Calculated properties

Lu2OsIr3 in P63/mmc
functional: r2SCAN+rVV10
total magnetic moment per atom: 0.00 μ_B/atom